{"formula": "monoclinic HfO2", "sg": "#14", "case": "hafnium-site zirconium adjacent to an oxygen vacancy defect, charge +1, spin 1/2, on the O site with 3 Hf at a mean 2.08 Å, about C1 symmetry, nucleus: Hf with 6 O at 2.03 to 2.22 Å, 3.43 Å from the atom with the most spin", "xc": "DD-PBE0 on HSE06 geometries", "net spin on the atom (in its Voronoi cell) [electrons]": 0.182}
{"formula": "zinc-blende SiC", "case": "silicon-site gold, 3C polytype, charge -2, spin 1/2, about Cs symmetry, nucleus: C with 4 Si at 1.87 to 1.90 Å, 6.38 Å from the atom with the most spin, mean of 2 alike", "xc": "r²SCAN on HSE06 geometries", "net spin on the atom (in its Voronoi cell) [electrons]": 0.020}
{"formula": "amorphous 1:4:1 indium-gallium-zinc oxide", "case": "O atom (bonded to 3 Ga at 1.83 to 1.90 Å), pristine, quenched model 5", "xc": "r²SCAN with semicore states", "remark": "such values missed their lab check; a learned potential made the glass", "quadrupole coupling C_Q of ¹⁷O [MHz]": 5.64}
{"formula": "the gas-phase dissociation CoH(chd) → Co(chd) + H", "case": "chd: 1,3-cyclohexadiene", "xc": "CCSD(T)//ωB97X-D3(BJ)", "remark": "not checked against measurements; spin-contaminated; a ground state's spin is unsure", "bond dissociation energy at 0 K [eV]": 3.14}
{"formula": "SiH3Cl* → SiH3* + Cl* on F-precovered, Si-terminated NbSi2(10-12) (16.3 F/nm²)", "case": "1.53 nm² surface supercell", "xc": "harmonic transition-state theory on optB88-vdW//rev-vdW-DF2", "remark": "the same calculation in rev-vdW-DF2 missed its lab check on clean surfaces' barriers; the surface itself rearranges; an adsorbed state may be short-lived; it may split as it lands; the layer has a lower arrangement that the search missed; the barrier may be too high, as the path starts above the reactants' lowest state; the saddle has no imaginary mode on a rigid slab; the layer rearranges into a higher form than its reference, and a lower one may exist; may include a further rebuilding of the surface", "log10 of the forward rate constant in s⁻¹ (200 °C)": -27.9, "log10 of the forward rate constant in s⁻¹ (300 °C)": -21.3, "log10 of the forward rate constant in s⁻¹ (400 °C)": -16.6}
{"formula": "aqueous cleavage of the Si-O bond of Si(OH)3-OGe(OH)3 (a cluster model of SiGe's oxide) by HF with HCl", "case": "3 extra explicit H2O, [preassociated etchant] = 1 M, associative mechanism", "xc": "ωB97M-V/C-PCM//B3LYP-D4", "remark": "this method missed its lab check; the change with temperature is unreliable", "log10 of the Eyring rate per bond in s⁻¹ (80 °C, 1 mol/L of preassociated etchant)": 2.1}
{"formula": "bulk SnF4 crystal", "sg": "I4/mmm", "case": "etch reaction SnF4(s) + 2 PEt3(g) → SnF4(PEt3)2(g)", "xc": "r²SCAN+rVV10", "overall reaction energy per atom removed [eV]": -0.93}
{"formula": "amorphous 2:1:3 indium-gallium-zinc oxide", "case": "O atom (bonded to 1 In and 3 Zn; 3.61 Å from the defect) at an O vacancy holding one H (charge -1; as H on metal; the missing O was bonded to 1 In and 3 Zn; nearest metals Zn at 2.0 Å, Zn at 2.2 Å, In at 2.2 Å, Zn at 2.4 Å and Zn at 3.2 Å)", "xc": "r²SCAN", "remark": "not checked against measurements; a learned potential made the glass; it may ionize in a larger cell; metals trap two of the electrons, and in HSE06 such forms are almost never as stable as charge +1; without the cell's charged background, about 0.2 eV higher per unit of positive charge; with the core hole its sign may differ", "initial-state O 1s binding-energy shift (relative to its element's mean in the defect-free film) [eV]": -0.45, "initial-state O 1s binding-energy shift (relative to the same atom without the defect) [eV]": 0.15}
{"formula": "the reaction Ru(CH2CHCHCH2)(PhEt)* + O* → Ru(PhEt)* + CH2CHCHCH2O* on Ru(0001) precovered with 5.0 O per nm²", "case": "1.59 nm² cell, PhEt: ethylbenzene", "xc": "r²SCAN+rVV10//rev-vdW-DF2", "remark": "the same calculation in rev-vdW-DF2 missed its lab check on clean surfaces' barriers; the barrier may be far too high, as the path may not begin at the reactant's lowest pose; the clean surface was searched harder than the layer; only an estimate, as no saddle converged; the clean surface's cell may differ in width; the clean surface's value is doubtful; it binds differently on the clean surface", "energy of the transition state less that on the clean surface, both relative to the gas [eV]": 1.54}
{"formula": "diamond-cubic Ge", "sg": "Fd-3m", "case": "S on Ge's site next to interstitial O, at the measured lattice, charge +1, Cs symmetry, local vibrational mode: the 3rd highest of 3", "xc": "PBEsol", "remark": "the cell may be too small", "harmonic wavenumber (64-site cell, one k-point) [cm-1]": 294}
{"formula": "CH3 adsorbed on Al/Ni-terminated NiAl(110) precovered with 7.5 CH3 per nm²", "case": "0.94 nm² cell", "xc": "RPBE//rev-vdW-DF2", "remark": "the same calculation in rev-vdW-DF2 missed its lab check on clean surfaces; the layer rearranges into a lower form than its reference", "adsorption energy (negative if bound) [eV]": -1.00, "change in adsorption energy from the clean surface (positive if weaker) [eV]": 0.12}
{"formula": "SiO2/4H-SiC(11-20)", "case": "C atom (bonded to 1 C at 1.53 Å and 3 Si at 1.94 to 1.99 Å; 1.7 Å from the defect's centre; 5.4 Å into the 4H-SiC from the interface) at a Si vacancy (charge +2; 5.3 Å into the 4H-SiC from the interface) in a stack", "xc": "HSE06 ΔSCF", "remark": "atoms' shifts narrowly missed their lab check; one small model of the interface; atoms move off their sites", "core-level C 1s binding-energy shift (relative to the same atom without the defect) [eV]": 1.80}
{"formula": "amorphous In-Zn mixed oxide with a molar In-to-Zn ratio of 1:1", "case": "O atom (bonded to 2 In and 1 Zn; 3.66 Å from the defect) at interstitial H (charge -1; as a hydroxyl; nearest metals Zn at 2.3 Å, In at 2.5 Å, Zn at 2.5 Å, Zn at 2.7 Å and In at 3.0 Å)", "xc": "r²SCAN", "remark": "not checked against measurements; a learned potential made the glass; it may ionize in a larger cell; metals trap two of the electrons, and in HSE06 such forms are almost never as stable as charge +1; includes a lasting rearrangement of the glass; without the cell's charged background, about 0.2 eV higher per unit of positive charge; with the core hole its sign may differ", "initial-state O 1s binding-energy shift (relative to its element's mean in the defect-free film) [eV]": -0.52, "initial-state O 1s binding-energy shift (relative to the same atom without the defect) [eV]": 0.12}
{"formula": "amorphous Ga-Zn mixed oxide with a molar Ga-to-Zn ratio of 5:1", "case": "Ga atom (bonded to 4 O at 1.83 to 1.87 Å) (the highest in coupling of 3 such), pristine, quenched model 4", "xc": "r²SCAN with semicore states", "remark": "such values missed their lab check; a learned potential made the glass", "quadrupole coupling C_Q of ⁷¹Ga [MHz]": 15.8}
{"formula": "zinc-blende InP", "sg": "F-43m", "case": "N migration by the vacancy mechanism, path: the lowest for long-range travel, on P's site, paired with a vacancy of P, charge -1", "xc": "HSE06", "migration barrier [eV]": 2.04}
{"formula": "amorphous 3:1:2 indium-gallium-zinc oxide", "case": "Ga atom (bonded to 4 O; 3.27 Å from the defect) at two interstitial H from a split H2 (charge 0; as one H on metal and a hydroxyl; the metals nearest to either H are Zn at 1.6 Å, Zn at 1.9 Å, Ga at 2.3 Å, Zn at 2.5 Å and In at 2.7 Å)", "xc": "r²SCAN", "remark": "not checked against measurements; a learned potential made the glass; includes a lasting rearrangement of the glass; with the core hole its sign may differ", "initial-state Ga 1s binding-energy shift (relative to its element's mean in the defect-free film) [eV]": 0.14, "initial-state Ga 1s binding-energy shift (relative to the same atom without the defect) [eV]": 0.12}
{"formula": "NH2NH on C6H6/Mo(110) at a precoverage of 1.1 C6H6/nm²", "case": "1.75 nm² surface supercell", "xc": "rev-vdW-DF2", "net Bader charge on the adsorbate [e]": -0.53, "work function change on adsorption [eV]": -0.37, "highest harmonic wavenumber of the adsorbate [cm-1]": 3336}
{"formula": "clean (0001) surface of hexagonal La2O3", "case": "Cl atom (bonded to 3 La of the surface) of reacted Si2Cl6 (split into Cl4Si2 (on La and O) and 2 × Cl (on La)), θ = 0.83 nm⁻²", "xc": "PBEsol ΔSCF on r²SCAN+rVV10 geometries", "remark": "its lab check passed, but had no case like this; other products may be lower; a little less sure, as it converged slowly", "core-level Cl 2p3/2 binding energy (from the vacuum level of the adsorbate-free surface, calibrated to one measured line) [eV]": 202.47}
{"formula": "amorphous In-Ga-Zn oxide (In:Ga:Zn = 2:3:1)", "case": "Ga atom (bonded to 4 O at 1.84 to 1.91 Å), defect-free, quenched sample 7", "xc": "r²SCAN with semicore states", "remark": "such values missed their lab check; a learned potential made the glass; the sign means little, as η is near 1", "quadrupole coupling C_Q of ⁷¹Ga [MHz]": -20.1}
{"formula": "gas-phase dissociation RuH(hfac)(CO)2⁺ → RuH(CO)2 + hfac⁺ (rearranged)", "case": "hfac: hexafluoroacetylacetonato", "xc": "ωB97M-V//ωB97X-D3(BJ)", "remark": "not checked against measurements", "dissociation energy at 0 K [eV]": 5.73}
{"formula": "Si/Ti-terminated TiSi(210) with F in a subsurface interstitial position", "case": "axes b < c < a, 1.0 F atoms/nm², most stable site up to 2.15 Å deep", "xc": "RPBE on rescaled rev-vdW-DF2 geometries", "remark": "the same calculation in rev-vdW-DF2 missed its lab check on pure metals; a host atom moved far off its site", "absorption energy (F taken from gaseous HF minus ½ H2, negative if exothermic) [eV]": 1.78, "energy relative to F on the surface [eV]": 3.08}
{"formula": "wurtzite AlN with Hf on 6.25% of the cation sites and compensating vacancies on 2.08% of the cation sites", "case": "(0001) film at +3% biaxial strain, one quasi-random Al44Hf3N48 cell, uniform polarization reversal through the layered hexagonal structure", "xc": "r²SCAN", "remark": "not checked against measurements", "switching barrier [meV per formula unit]": 171.6, "energy of the reversed state relative to the start, with the dopants left in place [meV per formula unit]": 1.3, "spontaneous polarization (half the charge switched along c) [μC/cm²]": 113.6}
{"formula": "Si(111) with a full monolayer of Cl, one bound to each top Si atom", "case": "Al atom (in C4H10AlO; bonded to O and C, and to Cl of the surface) of reacted AlMe2(OiPr) (split into C4H10AlClO (with Cl from the slab, with no bond to the surface) and CH3 (on Si)), θ = 0.87 nm⁻²", "xc": "r²SCAN ΔSCF on r²SCAN+rVV10 geometries", "remark": "not checked against measurements; other products may be lower", "core-level Al 2p3/2 binding-energy shift (relative to Al bonded to O and 2 C in gaseous AlMe2(OiPr)) [eV]": 0.24, "initial-state part of the Al 2p3/2 shift (relative to Al bonded to O and 2 C in gaseous AlMe2(OiPr)) [eV]": 1.29, "final-state (screening) part of the Al 2p3/2 shift (relative to Al bonded to O and 2 C in gaseous AlMe2(OiPr)) [eV]": -1.05}
{"formula": "interstitial O near the interface of HfO2/SiO2 on Si(001)", "case": "1.9 Å into the amorphous HfO2 from interface 2, the first interface of SiO2 with HfO2, bonded to 2 Hf + 1 O at charge 0, bonded to 3 Hf at charge -2", "xc": "HISS", "remark": "one site in one model; shallow levels aren't counted", "stable charge across the gap of Si [e]": -2}